At the r2SCAN level, Nb₂Fe₃Mn₃Li₄O₁₆ in P1 shows a net spin moment of 0.04 μB per atom. At the r2SCAN+U level, the (111) Mn₂Ge₃O₈ surface in C2/m shows a specific surface energy of 1.03 J/m2.